First-principles data

bilayer of boron phosphide on MoSSe (S-Mo-Se from the bottom) with its upper layer shifted 5/6 of the cell's long diagonal from AbA Ab stacking, sites lettered from the bottom, anions in capitals, strained to a common lattice, AbA Bc is at 1/3 by r2SCAN+rVV10 (remark: not checked against measurements) -> energy relative to AbA Bc stacking 39.26 meV per unit cell, spacing of the atomic planes bounding the van der Waals gap 3.743 Å, out-of-plane potential difference (top minus bottom, in vacuum) 851.4 mV